- HCOOH* → COOH* + H* on Ir(111) at an hfac precoverage of 1.9 nm⁻², 1.61 nm² cell, hfac: hexafluoroacetylacetonate: r2SCAN+rVV10//rev-vdW-DF2 (remark: not checked against measurements) reaction energy (each species adsorbed separately) -0.77 eV
- reaction Rh(CH3C(O)CHC(CH2)O)(cod)* → Rh(cod)* + CH3C(O)CHC(CH2)O* on Rh(100), cod: 1,5-cyclooctadiene: rev-vdW-DF2 (remark: this method puts whole depositions too far uphill; a bond is so stretched that an adsorbate may be little more than its pieces) reaction energy (each species adsorbed separately) -0.42 eV